According to r2SCAN with HSE06 band edges, substitutional W on the Mg site (W_Mg) in MgZn3Se4 (P-43m) (ordered alloy, at the chemical-potential limit that minimizes the defect formation energy, μ_W = 0 eV and μ_Mg = -2.03 eV referenced to the elements) (remark: an unsure finite-size correction; not checked against measurements) has a formation energy in the +3 charge state with the Fermi level at the valence band maximum of 0.36 eV.